Calculated properties

At the r2SCAN+rVV10 on rev-vdW-DF2 geometries level, an ordered monolayer of the phosphonic acid C10H6F17O3P (R-PO(OH)2 → RPO3H* + ½ H2, R = 1H,1H,2H,2H-perfluorodecyl) on bare Ni(111) (remark: this kind of calculation missed its lab check) shows a packing density with the lowest energy per molecule among 2.4, 2.75 and 3.21 of 3.21 molecules/nm². According to BEEF-vdW on rev-vdW-DF2 geometries, an ordered monolayer of the phosphonic acid C18H39O3P (R-PO(OH)2 → RPO3* + H2, R = octadecyl) on bare Pt(111) surface (remark: this kind of calculation missed its lab check) has a packing density with the lowest energy per molecule among 3.75, 4.28 and 5 of 3.75 molecules/nm². According to r2SCAN+rVV10 on rev-vdW-DF2 geometries, an ordered monolayer of the carboxylic acid C12H24O3 (R-COOH → RCOO* + ½ H2, R = 11-hydroxyundecyl) on bare Co(0001) surface (remark: this kind of calculation missed its lab check) has a packing density with the lowest energy per molecule among 3.81, 4.76 and 5.44 of 5.44 molecules/nm². At the BEEF-vdW on rev-vdW-DF2 geometries level, an ordered monolayer of the amine C4H11N (R-NH2 → RNH2*, R = butyl) on unmodified ZrO2(001) in the monoclinic phase (remark: this kind of calculation missed its lab check; at one density or more, includes a rearrangement of the surface) shows a grafting density that minimizes the energy per molecule (candidates 2.48 and 3.73) of 2.48 molecules/nm². According to rev-vdW-DF2, an ordered monolayer of the carboxylic acid C12H22O2 (R-COOH → RCOO* + ½ H2, R = undec-10-enyl) on bare Mo(110) (remark: this kind of calculation missed its lab check; at one density or more, a carboxylate has bent over, and binds through its carbon too) has a packing density with the lowest energy per molecule among 3.58, 4.09 and 4.77 of 3.58 molecules/nm². At the BEEF-vdW on rev-vdW-DF2 geometries level, an ordered monolayer of the carboxylic acid C7H6O2 (R-COOH → RCOO* + H*, R = phenyl, H* on a surface anion) on rutile SnO2, clean (110) surface (remark: this kind of calculation missed its lab check; sensitive to the slab's thickness) shows a packing density with the lowest energy per molecule among 2.33, 3.11 and 4.66 of 2.33 molecules/nm². At the BEEF-vdW on rev-vdW-DF2 geometries level, an ordered monolayer of the alcohol C10H5F17O (R-OH → RO* + ½ H2, R = 1H,1H,2H,2H-perfluorodecyl) on bare RuAl(110) (remark: this kind of calculation missed its lab check; r2SCAN+rVV10's magnetism here may be an artefact) shows a packing density with the lowest energy per molecule among 2.28, 2.66 and 3.19 of 3.19 molecules/nm². At the rev-vdW-DF2 level, an ordered monolayer of the silanetriol C11H24O3Si (O-H* + R-Si(OH)3 → O-Si(OH)2R* + H2O, R = undec-10-enyl) on 4H-SiC(0001), with one OH on each top Si atom (remark: this kind of calculation missed its lab check; on the hexagonally stacked one of this polytype's two terraces; the silanes aren't cross-linked) shows a packing density with the lowest energy per molecule among 3.49, 4.07 and 4.88 of 3.49 molecules/nm². At the optB88-vdW on rev-vdW-DF2 geometries level, an ordered monolayer of the phosphonic acid C8H19O3P (R-PO(OH)2 → RPO3H* + ½ H2, R = octyl) on bare Pd(111) (remark: this kind of calculation missed its lab check; r2SCAN+rVV10's magnetism here may be an artefact; at one density or more, without spin, though the layer may be magnetic) shows a packing density with the lowest energy per molecule among 3.81, 4.36 and 5.09 of 3.81 molecules/nm². According to BEEF-vdW on rev-vdW-DF2 geometries, an ordered monolayer of the amine C6H7N (R-NH2 → RNH2*, R = phenyl) on bare AlN(10-10) surface (remark: this kind of calculation missed its lab check; at one density or more, protons moved, so the layer isn't quite the equation's product) has a packing density with the lowest energy per molecule among 2.59, 3.24 and 4.32 of 3.24 molecules/nm². At the BEEF-vdW on rev-vdW-DF2 geometries level, an ordered monolayer of the amine C4H11N (R-NH2 → RNH2*, R = butyl) on bare Ta(110) surface (remark: this kind of calculation missed its lab check) shows a packing density with the lowest energy per molecule among 3.72, 4.35 and 5.21 of 4.35 molecules/nm². At the rev-vdW-DF2 level, an ordered monolayer of the amine C6H7N (R-NH2 → RNH2*, R = phenyl) on rutile GeO2, clean (110) surface (remark: this kind of calculation missed its lab check; sensitive to the slab's thickness; at one density or more, not every molecule is bonded to the surface) shows a packing density with the lowest energy per molecule among 2.8, 3.74 and 4.2 of 2.80 molecules/nm².